Simulation summary

Q: What does DFT-r2SCAN give for TiTaWVC2 in Pm (+1.5% [100] uniaxial strain)?
A: The cell parameter a is 5.285 Å, the unit-cell parameter b is 3.016 Å, the c-axis lattice parameter is 9.481 Å, the volumetric mass density is 10.72 g/cm3, the average nearest-neighbor distance is 2.105 Å and the smallest first-neighbour distance of vanadium is 2.066 Å.